Calculated properties

formula; symmetry; case; theory; remark; result
non-crystalline Ga-Zn oxide of metal composition Ga:Zn = 1:5; -; "O atom (bonded to 4 Zn; 3.20 Å from the defect) at interstitial H (charge -1; as a hydroxyl; nearest metals Zn at 2.5 Å, Zn at 2.5 Å, Zn at 2.8 Å, Zn at 2.9 Å and Ga at 3.0 Å)"; DFT-r2SCAN; "such values missed their lab check; a learned potential made the glass; metals trap two of the electrons, and in HSE06 such forms are almost never as stable as charge +1; includes a lasting rearrangement of the glass"; "¹⁷O quadrupole coupling constant (C_Q) -1.73 MHz; asymmetry η_Q of the quadrupole coupling tensor 0.89"
clean Cu(111); -; Si atom (bonded to 2 H and 2 C, and to 2 Cu of the surface) of intact adsorbed SiH2Me2, surface coverage 1.14 nm⁻²; PBEsol ΔSCF on r2SCAN+rVV10 geometries; not checked against measurements; core-level Si 2p3/2 binding-energy shift (relative to Si bonded to 2 H and 2 C in gaseous SiH2Me2, after adding the adsorbate-free surface's work function) -1.11 eV
fluorinated m-HfO2(-111) at a coverage of 18.3 F atoms nm⁻²; -; "surface Hf atom (bonded to 3 O and 4 F, and to O of the adsorbate; 2.1 Å below the adsorbate-free surface's top heavy atom) beside intact adsorbed H2O2, surface coverage 0.76 nm⁻²"; PBEsol ΔSCF on r2SCAN+rVV10 geometries; "its lab check passed, but had no case like this; the surface is metastable, as it has a lower form; its calibration, in a metal, may not carry over; a bond of the surface opens; less sure for a transition metal in a compound"; Hf 4f7/2 binding energy (referenced to the vacuum level of the adsorbate-free surface, calibrated to one measured line) 24.22 eV
(V_O + N) near the interface of monolayer MoS2 with an overlying amorphous HfO2 film; -; z = 1.1 Å into amorphous HfO2, with z = 0 at interface 1; HSE06+D3(BJ); "one site in one model; a metastable level; this method missed its lab check"; energy separation from the monolayer MoS2 VBM up to the (+2/+1) transition level 0.43 eV
amorphous In-Ga oxide (In:Ga = 1:2); -; "O atom (neighbours Ga at 1.81 Å (which has 4 O), In at 2.08 Å (5 O), In at 2.26 Å (5 O); 2.54 Å from the defect) at an O vacancy (charge 0; the missing O was bonded to 2 In and 1 Ga; nearest metals Ga at 1.5 Å, In at 1.8 Å, In at 2.3 Å, Ga at 3.4 Å and Ga at 3.4 Å), 1 eV broadening, energy scale calibrated to ZnO's measured peak"; LAK with a full core hole on r2SCAN geometries; "not checked against measurements; a learned potential made the glass"; "cross section at the 1st of 3 maxima in the O K-edge NEXAFS spectrum 1.00 Mb; cross section at the 2nd of 3 maxima in the O K-edge NEXAFS 0.69 Mb; O K-edge absorption cross section at the 3rd of 3 peaks 0.52 Mb"
intergranular phosphorus diffusion along the Σ3(112)[1-10] symmetrical tilt boundary in fcc rhodium; -; -; DFT-PBEsol; the same calculation in r2SCAN missed its lab check; "Q = E_f + E_m along [1-10] (E_f = 0 if no defect must form) 1.27 eV; Q = E_f + E_m along [11-1] (E_f = 0 if no defect must form) 2.67 eV; activation energy in the easiest direction minus the bulk value -1.24 eV; segregation-corrected activation energy difference, Q_gb + E_seg − Q_bulk (easiest direction) -2.51 eV"
bare, unpassivated (110) RuAl; -; "surface Al atom (bonded to 6 Ru and 2 Al, and to Ru of the adsorbate; 0.1 Å below the adsorbate-free surface's top heavy atom; one of 2 alike) beside intact adsorbed RuCp2, surface coverage 1.00 nm⁻²"; RPBE ΔSCF on r2SCAN+rVV10 geometries; "its lab check passed, but had no case like this; partly dissociated, with a bond stretched by over 18%; at best metastable, as a reacted form is lower"; Al 2p3/2 chemical shift referenced to the substrate's own Al 2p3/2 line 0.11 eV
hexagonal La2O3; -; Cr substitutional on La (Cr_La), M_tot = 5 μ_B at q = -2, M_tot = 4 μ_B at q = -3; DFT-r2SCAN; "one charge is never the lowest (negative U); the spin is unsure; it has rearranged away from the named sites; one vibration describes it poorly; from an extrapolated curve; such barriers missed their lab check, and real ones can be far lower"; "classical barrier to electron trapping by the defect in charge state -2, from configuration-coordinate curves 0.22 eV; Marcus barrier for electron capture in charge state -2 0.15 eV"
sublimation Al2(C6H15OSi)4H2(s) → Al2(C6H15OSi)4H2(g) (C6H15OSi has SMILES CC(C)(C)[Si](C)(C)[O-]); -; molecular crystal, space group Pbcn, 4 formula units per primitive cell; r2SCAN+rVV10//rev-vdW-DF2; the same calculation in rev-vdW-DF2 missed its lab check on differences between like compounds; "ΔE_sub (static, no vibrations) 158.3 kJ/mol; heat of sublimation at 298 K (approximated as static energy − 2RT) 153.4 kJ/mol"
a single Rh adatom on Pd(100); -; -; transition-state theory on r2SCAN+rVV10 with PBEsol's prefactor; "this method missed its lab check on barriers; the slab's magnetism may be an artefact"; "hopping rate per path in the easiest direction at 25 °C 1.3e-05 s⁻¹; hopping rate per path in the easiest direction at 100 °C 0.040 s⁻¹; hopping rate per path in the easiest direction at 250 °C 390 s⁻¹; hopping rate per path in the easiest direction at 400 °C 63000 s⁻¹"
pre-reaction complex for the gas-phase abstraction reaction In(CH3)3 + O → In(CH2)(CH3)2 + OH; -; triplet spin state; ωB97M-V//ωB97X-D3(BJ); not checked against measurements; enthalpy change from the free reactants at 298 K -97.0 kJ/mol
reaction ScCp2Cl* → ScCp2* + Cl* on Al/Sc-terminated Al3Sc(111) precovered with 10.3 Sc per nm²; -; surface cell area 2.03 nm²; harmonic transition-state theory on r2SCAN+rVV10//rev-vdW-DF2; "the same calculation in rev-vdW-DF2 missed its lab check on clean surfaces' barriers; the program warned about an electronic state; an adsorbed state may be short-lived; it may split as it lands; may include the slab's own magnetism; may be too fast, as any rise to the separated fragments isn't counted"; "log10 of the forward rate constant in s⁻¹ at 200 °C 12.0; log10 of the forward rate constant in s⁻¹ at 300 °C 12.1; log10 of the forward rate constant in s⁻¹ at 400 °C 12.2"
the reaction cyclo[CH(SiI2)CHCHCHCH]* → (Cp)* + SiI2* on Si/Ti-terminated Ti5Si3(0001); -; -; RPBE//rev-vdW-DF2; "the surface itself rearranges; the program warned about an electronic state"; barrier height from the adsorbed reactant to the transition state 1.05 eV
H interstitial in an amorphous In-La mixed oxide (In:La = 5:1 by moles of metal); -; -; DFT-HSE06; "a learned potential made the glass; not checked against measurements"; "site-to-site spread (SD) of the lowest single-hop O–O proton transfer barrier, q = +1 0.31 eV; standard deviation over sites of the lowest single-hop migration barrier for H moving between metal atoms, charge state -1 0.19 eV"
pristine (110) surface of rutile SnO2; -; ordered monolayer of the carboxylic acid C9H18O2 (R-COOH → RCOO* + H*, R = octyl, H* on a surface anion); rev-vdW-DF2; "not checked against measurements; sensitive to the slab's thickness; a small difference, which magnifies errors"; reaction energy per additional molecule as coverage goes from 2.33 to 3.11 nm⁻² (negative if favourable) -2.5 eV
anatase TiO2; -; Co substitutional on Ti (Co_Ti), charge +2, spin 3/2, about C1 symmetry, nucleus: O with 3 Ti at 1.91 to 2.00 Å, 4.19 Å from the atom with the most spin; DFT-HSE06; a lower, rearranged state exists; p-projected spin magnetization within the atom's PAW sphere 0.025 electrons
initially clean GaAs(110) after adsorption of 3.0 Cl atoms per nm²; -; 1.35 nm² surface cell; HSE06//r2SCAN+rVV10; "a rebuilt layer, which a real surface needn't reach; r2SCAN+rVV10 missed its lab check on level shifts"; "highest occupied energy level in the top half of the slab with respect to vacuum -6.24 eV; conduction band edge of the slab's upper half on the absolute (vacuum) scale -4.45 eV"
Ni(CH2CHCH2)2 (g) + 3 N2H4 (g) = Ni (s) + 6 HCN (g) + 8 H2 (g); -; -; CCSD(T) with measured sublimation enthalpies; -; 298 K reaction enthalpy 3.35 eV
NiSi; Pnma; C migration by the interstitial mechanism, in the slowest direction, along [010]; r2SCAN + harmonic transition-state theory; "not checked against measurements; one hop wasn't confirmed by a DFT saddle, so a barrier may be higher; reaching this path from the most stable site may cost more"; "log10 diffusivity (m²/s, T = 100 °C) -21.5; log10 diffusivity (m²/s, T = 400 °C) -14.7; log10 diffusivity (m²/s, T = 800 °C) -11.5; effective activation energy of diffusivity, −k_B d(ln D)/d(1/T), at 400 °C 1.14 eV; log10 of the diffusion pre-exponential factor D_0 (m²/s) at 400 °C -6.1"
non-crystalline In-Ga oxide of metal composition In:Ga = 2:1; -; "O atom (bonded to 4 In; 2.32 Å from the defect) at an O vacancy (charge +2; the missing O was bonded to 4 In; nearest metals In at 2.2 Å, In at 2.4 Å, In at 2.6 Å, In at 2.7 Å and In at 3.5 Å)"; DFT-r2SCAN; "such values missed their lab check; a learned potential made the glass"; "¹⁷O quadrupole coupling constant (C_Q) -3.39 MHz; asymmetry η_Q of the quadrupole coupling tensor 0.46"
reactant complex of the gas-phase reaction Mo(CO)5 + Si(OH)3(Si(OH)3) → Mo(Si(OH)3)2(CO)5; -; "singlet; second reactant: a molecular model of an oxygen vacancy, which is an Si-Si bond; surface modeled: silica"; PBE0-D3(BJ)//ωB97X-D3(BJ); not checked against measurements; enthalpy change from the free reactants at 298 K -96.3 kJ/mol
N_2O≡Si dangling bond near the Si(001)/Si4O5N2 interface; -; 1.9 Å into the amorphous Si4O5N2 from interface 1, total charge 0, reaction: Si-F + H2O → Si-OH + HF; DFT-r2SCAN; "one path at one site in one model; not checked against measurements"; "E_a,fwd 1.96 eV; activation energy of the reverse reaction 1.67 eV; reaction energy, ΔE 0.29 eV"
GaSb; F-43m; B_Ga at the Sb core of the 90° Shockley partial dislocation, Burgers vector 1/6⟨112⟩, line along ⟨110⟩, glide plane (111), core structure: glide set, with the double-period reconstruction, one defect per 17.3 Å of line; HSE06 on r2SCAN geometries; "the same calculation in r2SCAN missed its lab check in Si; an electronic state is unsure"; dislocation binding energy of the defect with charge 0, positive if attractive 0.37 eV
the aqueous cleavage of the Si-C bond of Si(OH)F2-CH3 (a cluster model of a low-k organosilicate) by H3PO4; -; 3 further explicit waters, etchant at 1 mol/L, associative path; PBE0-D3(BJ)/SMD//B3LYP-D4; this method missed its lab check; "reactant-complex free energy at 25 °C, referenced to the free reactants 13.6 kJ/mol; relative Gibbs energy of TS1 (Si-O formation, 25 °C, separated reactants taken as zero) 45.6 kJ/mol; ΔG(INT) vs. separated reactants (adduct, 25 °C) 38.0 kJ/mol; ΔG(25 °C) for separated reactants → TS2 (2 H transfers accompanying Si–C cleavage) 159.8 kJ/mol; G(product complex) − G(separated reactants) at 25 °C -46.6 kJ/mol"
an O vacancy with added H and F near the interface of amorphous SiO2 on amorphous InGaZnO4; -; 1.6 Å into the amorphous SiO2 from interface 1; DFT-r2SCAN; "one site in one model; includes a wider rearrangement of the stack; not checked against measurements"; "E_b relative to isolated H and F atoms (positive if bound), charge state q = +2 before and after binding 8.79 eV; binding energy relative to free H and F atoms, positive for bound, Fermi level at the valence-band edge (E_F = E_VBM) of amorphous InGaZnO4 8.79 eV; binding energy relative to a free H atom and a free F atom (positive if bound), Fermi level at mid-gap of amorphous InGaZnO4 8.79 eV; E_bind (positive = bound) referenced to single H and F atoms in vacuum, E_F = E_C of a-InGaZnO4 8.79 eV"
SiO2(101) (α-cristobalite, 4.9 single silanols/nm²); -; "band of the Si-O stretch of OH bonded to Si (mixed with the bend of OH bonded to Si; motion of the slab's own bonds; the lower in wavenumber of 2 such; 3 modes per cell) at the reacting site before the step Sn-O-H* + HfCl4 → Sn-O-HfCl3* + HCl (earlier: SnCl4 binds at O-H and loses Cl as HCl, then H2O replaces the grafted group's Cl with OH, releasing HCl (three times)), cell area 1.6 nm²"; r2SCAN+rVV10; such values missed their lab check in r2SCAN+rVV10; "harmonic frequency ω of the band's lowest-frequency mode 891 1/cm; harmonic vibrational frequency of the band's highest mode 918 1/cm; ω_harm for an E-field along the surface normal 917 1/cm; IR frequency in the harmonic approximation, with the E-field along the surface 905 1/cm"
amorphous TeO2; -; reaction Te-O + NH3 → Te-NH2 + H-O of one molecule with one Te-O bond, at one 1.99 Å bond picked as typical, with the attacked Te bonded to 4 O, and the leaving O to 2 Te at an angle of 123° to the bond; transition-state theory on r2SCAN+rVV10; "not checked against measurements; a learned potential made the glass; other bonds change too; the attacked bond doesn't fully break; no tunnelling or back reaction"; "log10 of the number of reactions per bond per second at 400 °C when equilibrated with the gas at 1 bar -7.9; log10 of the number of reactions per bond per second at 900 °C when equilibrated with the gas at 1 bar -2.6"
wurtzite GaN; P63mc; Li on Ga's site next to a vacancy of N, charge 0, spin 1/2, about Cs symmetry, nucleus: Ga with 4 N at 1.94 to 1.97 Å, 3.08 Å from the atom with the most spin, mean of 2 alike; DFT-HSE06; "this charge is never the stable one; rough, as it's sensitive to the k-mesh; the isotropic part lacks core polarization"; "⁶⁹Ga isotropic hyperfine coupling 27.2 MHz; b(⁶⁹Ga) (axial hf term, A∥ = a + 2b) 1.52 MHz"
cubic BAs; F-43m; Si–H defect pair (Si_As–H_i), charge 0, Cs symmetry, local vibrational mode: the 9th highest of 9, in a phonon gap; DFT-r2SCAN; its lab check passed, but had no case like this; Δω_harm (²⁸Si→³⁰Si at defect Si) -5.2 1/cm
diffusion of zinc in bulk iridium; -; -; RPBE; the same calculation in r2SCAN missed its lab check; "relative stability of substitutional Zn (energy above the lowest-energy Zn state there) 0.00 eV; energy of the Zn–vacancy complex on Ir sites above the most stable Zn configuration there 1.54 eV"
AlN; -; Y–N defect pair (Y_Al–N_i), charge +1, spin 1, about C1 symmetry, nucleus: Y with 6 N at 2.14 to 2.64 Å, part of the defect, 2.31 Å from the atom with the most spin; DD-PBE0 on HSE06 geometries; the isotropic part lacks core polarization; "A_iso(⁸⁹Y) 6.63 MHz; axial component b of the ⁸⁹Y hyperfine tensor (where A∥ = a + 2b) -2.20 MHz"
OH-terminated α-Al2O3(0001) with terminal and bridging OH densities of 5.1 and 5.1 nm⁻², respectively; -; "Cl atom (no bond to the surface; accepting 3 H bonds from O) of reacted HCl (split into Cl (with no bond to the surface) and H (on O)), surface coverage 0.73 nm⁻²"; HSE06 ΔSCF on r2SCAN+rVV10 geometries; "not checked against measurements; other products may be lower"; Cl 2p3/2 binding energy shift relative to Cl bonded to H in gas-phase HCl -3.05 eV